Computed values

When a two-dimensional crystal of VMoO5 (vanadyl molybdate) [P4/n] (2-layer-thick film) is calculated with rVV10, the electronic density of states near the Fermi level (within about 0.2 eV) is 0.097 states/eV per atom, the spin polarization near the Fermi level is 38.86 % and the largest on-site spin moment is 0.586 μB.
We ran PBE on TaNbP2 [P-6m2] (remark: doubtful) and found that its electronic density of states near the Fermi level (within about 0.2 eV) is 0.175 states/eV per atom.
We ran PBEsol on rock-salt titanium mononitride(001) surface (film thickness 8.5 Å) and found that its electronic density of states near the Fermi level (within about 0.2 eV) is 0.565 states/eV per atom.
We ran PBEsol on Fe3Mn2(001) surface [C2/m] (film thickness 4.4 Å) and found that its electronic density of states near the Fermi level (within about 0.2 eV) is 1.276 states/eV per atom, its spin polarization near the Fermi level is 7.99 % and its largest on-site spin moment is 3.175 μB.